First-principles data

r2SCAN meta-GGA run on chalcopyrite CdGeP2 (I-42d), Sn substituting for Ge, 1 in 8 finished: calculated width of the largest electronic gap close to E_F = 1.152 eV, calculated gap between the highest occupied and lowest unoccupied levels = 1.152 eV; vs observed: undoped CdGeP2 (chalcopyrite, I-42d): band gap = 1.8 eV (298 K)
optB88-vdW run on tetragonal SrHfPd2(110) surface (P4/mmm), 7.2 Å thick film finished: electron work function = 2.40 eV
r²SCAN+D3(BJ)-ATM run on hexagonal ScSH(11-20) surface (P-6m2), 5.2 Å thick film finished: E_vac − E_CBM = 3.67 eV
MACE-MPA-0 (machine-learned potential) run on MoAs2 (Cmc21), neutral As vacancy (4-fold site), 36-atom cell, As-rich finished: defect formation energy = 2.10 eV
r2SCAN meta-GGA run on monoclinic InTaO3 (C2/m) finished: volume per atom = 17.0 A^3/atom
HISS run on orthorhombic MgZr5ScSn (Amm2) finished: calculated bandgap = 0.00 eV
DFT-LDA run on TiPSe (Immm), (001) surface, 12.0 Å film finished: electron work function = 5.37 eV
DFT (PBEsol) run on Cs2TcBr6 (Fm-3m) finished: N(E) within ~0.2 eV of E_F = 1.384 states/eV per atom
HISS run on Cs2MnF2Cl4 (I4/mmm), (100) surface, 10.3 Å film finished: net magnetic moment μ = 0.33 μB per atom
r2SCAN meta-GGA run on rhombohedral Ba3Ag2 (R-3), La substitutional on Ba (La_Ba) (14-fold site), 1/18 substitution finished: substitutional energy = 0.26 eV
DFT (PBEsol) run on tetragonal BaGeAs2(110) surface (I-42d), 10.5 Å thick film finished: ionization potential = 4.07 eV
r2SCAN meta-GGA run on germanium(IV) oxide (GeO2), slab model of the (001) surface, film thickness ~10 Å finished: E_vac − E_CBM = 5.40 eV
DFT (PBEsol) run on orthorhombic Au2Ag6Sb (Immm) finished: N(E) within ~0.2 eV of E_F = 0.255 states/eV per atom
PET-OMat-S (machine-learned potential) run on Co2PdSi2 (P4/mbm) finished: lowest Γ-point phonon frequency excluding acoustic modes (imaginary reported as negative) = 40.84 cm⁻¹
DFT (PBEsol) run on hexagonal Zr2VC(11-20) surface (P6_3/mmc), 8.0 Å thick film (remark: doubtful: the cells may differ in a second way, such as a distortion that only some of them made, so their differences needn't come from the stated change) finished: net magnetic moment μ = 0.00 μB per atom
r²SCAN+rVV10 run on SnB2O3F2 (P31m), Li substituting for Sn, 1 in 8 finished: unit-cell parameter a = 4.478 Å, c-axis lattice parameter = 4.603 Å, mean distance between the dopant and its 3 nearest neighbours = 1.950 Å, relative change in volume per atom = -2.223 %
DFT (PBEsol) run on monoclinic RuFeTe4 (P2/m), neutral vacant Ru site (Va_Ru), simulation box of 24 atoms (remark: doubtful: the moment doesn't fit the electron count, so bands are partly filled on this k-mesh) finished: net spin magnetisation per cell = 0.506 Bohr magnetons, maximum local spin moment = 0.127 Bohr magnetons
r2SCAN meta-GGA run on monoclinic Ba2SrIrO6 (C2/m) finished: ΔH_f = -2.33 eV per atom
r²SCAN+rVV10+SOC run on orthorhombic Ta3Al(010) surface (Cmcm), 4.7 Å thick film finished: electron work function = 4.62 eV
HSE06 hybrid DFT run on orthorhombic Ga5AlP3Sb3 (Pmm2), neutral vacant P site (Va_P) (site 2 of 3), vs. pure elements, 24 atoms/cell (remark: doubtful: it includes the strain energy of another functional's geometry) finished: defect formation energy = 3.40 eV
r²SCAN+D3(BJ) run on orthorhombic In3GaP3As (Amm2), neutral Ga-on-As antisite (Ga_As), vs. pure elements, 32 atoms/cell finished: defect formation energy = 2.26 eV
HISS run on Li2UBr6 (P-31c) (remark: not the ground state; doubtful) finished: calculated bandgap = 4.12 eV
DFT (PBEsol) run on tetragonal Pt4Si(100) surface (P4/nmm), 7.9 Å thick film (remark: doubtful) finished: N(E) within ~0.2 eV of E_F = 0.751 states/eV per atom
HSE06 hybrid DFT run on orthorhombic Pb2HgF6(001) surface (Immm), 12.2 Å thick film finished: calculated bandgap = 4.42 eV